Calculated properties

formula & space group & case & theory & remark & result & measured \\
\hline
(NO2)8BiSb7F48 & No. 71 & - & hybrid DFT (HSE06) & - & calculated band gap with spin-orbit coupling 5.30 eV & - \\
K2Na2OBr2 & No. 139 & - & r²SCAN+rVV10 & - & calculated band gap 2.38 eV & - \\
AgP3Se6 & No. 146 & - & r²SCAN+D4 & - & net moment 0.00 μB/atom & - \\
Dy2MgTiO6 & No. 14 & - & hybrid DFT (HSE06) & 4f levels left out & calculated band gap 5.00 eV & - \\
Sc2Ir3Si4 & No. 64 & - & DFT (r2SCAN) & - & net moment 0.00 μB/atom & - \\
tetragonal rhenium disilicide(110) surface & - & - & r²SCAN+rVV10 & - & surface energy 0.63 J/m2 & - \\
Sc2HfS4 & No. 65 & - & r²SCAN+rVV10 & - & energy of formation -2.08 eV/atom & - \\
Zn7Au(O2)8 & No. 2 & - & DFT (r2SCAN) & - & volume 10.1 Å³/atom & - \\
Sc4TaRu5(111) surface & No. 123 & - & r²SCAN+rVV10 & - & work function 4.12 eV & - \\
SrCu4In2 & No. 140 & - & DFT (r2SCAN) & - & shear modulus 26 GPa; Young's modulus 70 GPa & - \\
GdNi2Ga & Pnma & - & DFT (r2SCAN) & the magnetic order is undecided & largest atomic moment 7.06 μB; magnetisation 1.30 T; size of the spin polarisation at Fermi level 6 %; lead of parallel spins over the best other order 3 meV per magnetic atom & - \\
molybdenum digermanide (MoGe2) & No. 180 & - & DFT (r2SCAN) & - & density 8.87 g/cm³; energy above competing phases 94 meV/atom; cohesive energy 4.50 eV/atom; states at Fermi level 0.07 per eV per atom & MoGe2 (β, MoSi2 type, I4/mmm): density = 8.91 g/cm³ (X-ray) \\
AlB2-type zirconium diboride & No. 191 & - & DFT (r2SCAN) & - & density 6.07 g/cm³; cohesive energy 7.09 eV/atom; states at Fermi level 0.092 per eV per atom & density = 6.1 g/cm³ (theoretical density), cohesive energy = 484.15 kcal/mol, or 6.9983 eV per atom (derived from the formation enthalpy) \\
Sc2SiAs(010) surface & No. 63 & - & DFT (r2SCAN) & - & surface energy 0.80 J/m2 & - \\
B-type scandia & No. 12 & Li(Sc) & r²SCAN, against HSE06's band edges & - & defect's donor level, below the conduction-band bottom 4.29 eV; defect's acceptor level, above the valence-band top 1.06 eV; defect's deepest level, from the nearer band edge 1.09 eV & - \\
Pb7Bi4Se13 & No. 12 & - & DFT (r2SCAN) & - & shear modulus 19 GPa; Young's modulus 48 GPa & - \\
La6BO6N3 & No. 63 & - & hybrid DFT (HSE06) & - & calculated band gap 2.02 eV & - \\
Dy3Se2 & No. 166 & - & r²SCAN+rVV10 & - & energy of formation -1.64 eV/atom & - \\
Cu3Au2 & No. 139 & - & DFT (r2SCAN) & - & energy of formation -0.02 eV/atom & - \\
ZrTi2O6 & P1 & (1-13) surface & DFT (r2SCAN) & - & surface energy 1.18 J/m2 & - \\
GaV3O8 & No. 8 & - & r²SCAN+U & - & energy of formation -2.33 eV/atom & - \\
Ag16InAl15Se8S24(1-10) surface & No. 1 & - & DFT (r2SCAN) & - & surface energy 0.56 J/m2 & - \\
Ti4ON & I41md & - & DFT (r2SCAN) & - & volume 12.2 Å³/atom & - \\
K2GeSe3(101) surface & No. 2 & - & the study of adsorption in HSE06+D4 (starting from r²SCAN's structures) & - & adsorption energy of C by HSE06+D4 5.00 eV & - \\